formula & space group & theory & AFQMC correction to E_coh [eV/atom] \\
\hline
InAsS₄ & I4̄ & AFQMC on cohesion (against r2SCAN) & 0.11 \\
chalcopyrite BeSnP₂ & - & AFQMC on cohesion (against r2SCAN) & 0.07 \\